First-principles data

| Formula | Symmetry | Case | Functional | Remark | Result |
|---|---|---|---|---|---|
| CdHgTe2 | P3m1 | neutral Te vacancy (next to 3 Cd and 1 Hg), 36-atom cell, from the pure elements | DFT-r2SCAN | doubtful: it includes the strain energy of another functional's geometry | formation energy 1.8 eV |
| (100)-oriented ordered Mg₀.₂Cd₀.₈Se₀.₄Te₀.₆ surface | #119 | 9.0 Å film | DFT-PBEsol | - | ionisation energy 5.4 eV |
| ordered W₀.₅Mo₀.₅SeTe | #6 | atomically thin sheet, 1 layer | DFT (LDA) | - | ionisation energy 5.2 eV |
| AlN | - | tin-for-aluminum substitution, 1 in 24 | DFT-r2SCAN | doubtful | energy of substitution 6.2 eV |
| Ca₃SSe₂ | #187 | - | revPBE+D3(BJ) | - | m_h* (harmonic average over directions) 0.625 m0 |
| Nb₃SbO₁₀ | #8 | - | DFT-PBEsol | - | formation energy per atom -2.3 eV atom⁻¹ |
| NiCo₂Ge₂ | #156 | - | DFT (LDA) | - | compression modulus 206 GPa |
| (110)-oriented SrN₂ surface | #139 | 13.6 Å film | DFT (LDA) | - | γ_surf 0.6 J/m^2 |
| ScInN2 | P4/mmm | - | PET-OMAD-S (machine-learned potential) | - | cell volume per atom 12 Å³/atom |
| (112̄0)-oriented rhombohedral perovskite LaAlO₃ surface | - | 5.4 Å film | DFT-r2SCAN | - | avg. NN distance r_NN 1.941 angstrom; geometric slab thickness excluding atomic radii 4.613 angstrom; minimum distance between any two atoms 1.804 angstrom |
| (100)-oriented tetragonal YOCl surface | #129 | 9.8 Å film | DFT-PBE | - | γ_surf 0.7 J/m^2 |
| HfZrSi2O8 | I-4 | Cl substituting for O (site 1 of 2), 1 in 16 | PW91 | doubtful: it includes the strain energy of another functional's geometry | energy of substitution 6.2 eV |
| rock-salt LiCl | Fm-3m | neutral Cl vacancy, 54-atom cell, Li-rich | DFT-r2SCAN | doubtful: it includes the strain energy of another functional's geometry | formation energy 0.9 eV |
| MoSiC₂ | #156 | antimony-for-silicon substitution (site 2 of 2), 1 in 8 | DFT-PBEsol | - | lattice parameter a 3.121 angstrom; lattice parameter c 11.10 angstrom; ⟨d⟩ from the doped site to its 4 NNs 2.090 angstrom; change in average atomic volume 2.679 % |
| (110)-oriented antifluorite K₂PtCl₆ surface | - | 6.9 Å film | DFT-PBEsol | - | ionisation energy 6.9 eV |
| (010)-oriented Ce₂Cu₃Zn surface | #8 | 8.8 Å film | DFT-PBEsol | - | theoretical band gap E_g 0.0 eV |